Q: What does ωB97X-D3(BJ) give for gaseous SnH3I⁻ (doublet, anion of: trihydridoiodotin)?
A: The minimum Sn–H distance between central atom and ligand is 1.738 Å, the maximum Sn–H distance (central atom to ligand) is 1.793 Å, the interatomic distance d(Sn-I) is 3.076 Å, the narrowest H–Sn–H angle is 100 deg, the max. bond angle H-Sn-H is 102 deg and the minimum H-Sn-I angle is 97 deg.